First-principles data

When interstitial Co in zinc-blende ZnS (F-43m) is calculated with HSE06, the d_min(Co–S), q = +2 is 2.30 Å, the d_min(Co–Zn), q = +1 is 2.51 Å and the d_min(Co–S), q = 0 is 2.19 Å.